Task: estimate the DD-PBE0 on HSE06 geometries result for the vacancy-vacancy pair (V_O–V_O) in bixbyite yttrium oxide (charge +1, spin 1/2, about C2 symmetry, nucleus: Y with 5 O at 2.22 to 2.32 Å, 4.19 Å from the atom with the most spin, mean of 2 alike) (remark: hardly checked against measurements for such a metal; the orbital term is left out, and may be large; the isotropic part lacks core polarization).
Answer: isotropic ⁸⁹Y hyperfine coupling a -38.0 MHz and axial ⁸⁹Y hyperfine coupling b (A∥ = a + 2b) -2.30 MHz

Task: estimate the PBEsol on HSE06 geometries result for Y on Hf's site in monoclinic HfO2 (P21/c) (charge 0, spin 1/2, about C1 symmetry, nucleus: Y with 7 O at 2.16 to 2.37 Å, part of the defect, 2.37 Å from the atom with the most spin) (remark: a lower, rearranged state exists; the isotropic part lacks core polarization).
Answer: isotropic ⁸⁹Y hyperfine coupling a 2.37 MHz and axial ⁸⁹Y hyperfine coupling b (A∥ = a + 2b) -0.03 MHz